Simulation summary

Q: What does HSE06 give for Hf2ZnN (R-3m)?
A: The formation energy is -0.99 eV/atom.